{"formula": "GB diffusion of Th in fcc Ir, Σ9 (114)[1-10] symmetric tilt boundary", "xc": "r2SCAN meta-GGA", "remark": "this method missed its lab check", "segregation energy from its most stable site in bulk Ir (negative if bound) [eV]": -3.53}